Computed values

Within r²SCAN+U, Lu2CoCrO6 [P21/c] is found to have a B0 of 212 GPa.

Within DFT (r2SCAN), orthorhombic Y2NiAu [Amm2] is found to have a B0 of 87 GPa.